First-principles data

| Crystal | Case | Theory | Remark | Result |
|---|---|---|---|---|
| OH/Si(111) at 1 ML coverage (one OH atop each surface Si) | those unreacted O-H bonds that were held in place (1 per cell) around the step O-H* + HfCl4 → O-HfCl3* + HCl, lateral cell size 1.2 nm² | finite-field PBEsol | not checked against measurements; an idealized termination; each bond is taken as a local mode | pre-reaction IR intensity summed over their stretching modes, with the field perpendicular to the surface 13 km/mol |
| hydroxylated monoclinic HfO2(-111), with 2.3 terminal OH and 2.3 bridging OH per nm² | those unreacted O-H bonds that were held in place (3 per cell) around the step O-H* + O-HfCl3* → (O)2HfCl2* + HCl (earlier: HfCl4 binds at O-H and loses Cl as HCl), 1.3 nm² cell | finite-field PBEsol | not checked against measurements; the product may have lower forms; each bond is taken as a local mode | total integrated IR intensity of their stretching bands after the step (out-of-plane polarization) 50 km/mol |
| hydroxylated α-cristobalite SiO2(101) (single silanols, 4.9 OH/nm²) | those unreacted O-H bonds that were held in place (3 per cell) around the step O-H* + MoCl5 → O-MoCl4* + HCl, lateral cell size 1.6 nm² | finite-field PBEsol | not checked against measurements; each bond is taken as a local mode | pre-reaction IR intensity summed over their stretching modes, with the field perpendicular to the surface 23 km/mol |
| otherwise H-saturated 3C-SiC(001)-2×1 | those unreacted Si-H bonds that were held in place (13 per cell) around the step C2H2(g) → C2H2* (at the two atoms of one dimer (bare Si and bare Si)), lateral cell size 1.5 nm² | finite-field PBEsol | not checked against measurements; the product may have lower forms; each bond is taken as a local mode | total integrated IR intensity of their stretching bands after the step (out-of-plane polarization) 130 km/mol |
| β-Si3N4(0001) with 6.0 NH2 and 6.0 NH per nm² | those unreacted N-H bonds that were held in place (23 per cell) around the step N-H* + SiH2I2 → N-SiH2I* + HI, 1.5 nm² cell | finite-field PBEsol | not checked against measurements; each bond is taken as a local mode | pre-reaction IR intensity summed over their stretching modes, with the field perpendicular to the surface 214 km/mol |